At the RPA@r²SCAN level, NaAgH3 (I4/mmm) (remark: doubtful: it includes the strain energy of another functional's geometry) shows a formation energy of 0.13 eV/atom.

At the MS-PBEl level, Rh8PdPt (P4/m) shows a formation energy of 0.02 eV/atom.

According to MS1, KScS2 (R-3m) has a formation energy of -1.93 eV/atom.

According to r²SCAN, Ta3As5 (Cmcm) has a formation energy of -0.18 eV/atom.

At the PET-OMAD-S (machine-learned potential) level, Mg2TaN3 (Cmc2_1) shows a formation energy of -1.15 eV/atom.

At the GGA-PBEsol level, SrCa3S4 (Cmmm) shows a formation energy of -2.21 eV/atom.

According to HSE, La2GaSi (Pmc2_1) has a formation energy of -0.78 eV/atom.

At the r²SCAN level, BaAu2SiS3Se (P1) shows a formation energy of -0.98 eV/atom.

According to HSE, NbZr2 (P6/mmm) has a formation energy of 0.20 eV/atom.

According to vdW-DF3-opt2, Zn2GeTe4 (I-4) has a formation energy of -0.22 eV/atom.

At the PET-OMat-S (machine-learned potential) level, Sc4Ga3N7 (R3m) shows a formation energy of -1.12 eV/atom.

According to LAK, GaAl3N3Sb (P3m1) (remark: doubtful: it includes the strain energy of another functional's geometry) has a formation energy of -0.99 eV/atom.

At the HSE level, B4P3N (Imm2) (remark: doubtful: it includes the strain energy of another functional's geometry) shows a formation energy of -0.17 eV/atom.

At the HSE level, Ti5HfSb2 (P-4m2) shows a formation energy of -0.36 eV/atom.

At the r²SCAN level, Mg2ZnTe3 (P-3m1) shows a formation energy of -0.70 eV/atom.

According to vdW-DF2, Hg4STe3 (P3m1) has a formation energy of 0.05 eV/atom.

According to r²SCAN+SOC, YMoC2 (P6_3/mmc) has a formation energy of -0.32 eV/atom.

At the LAK level, GeSi5 (Imm2) (remark: doubtful: it includes the strain energy of another functional's geometry) shows a formation energy of 0.02 eV/atom.

At the LDA level, Ti2GeSi3 (Pmm2) shows a formation energy of -0.45 eV/atom.

At the GGA-PBEsol level, ZnInGaTe2S2 (P1) shows a formation energy of -0.49 eV/atom.

At the r²SCAN+D3(BJ) level, CaLaPd2As2 (P-3m1) shows a formation energy of -1.26 eV/atom.

At the r²SCAN level, Ba3Sr2SnS6 (C2) shows a formation energy of -2.10 eV/atom.

At the GGA-PBEsol level, Mg2ZnS3 (P-3m1) shows a formation energy of -1.17 eV/atom.

At the r²SCAN level, TiMo5Pt2 (P-4m2) shows a formation energy of -0.24 eV/atom.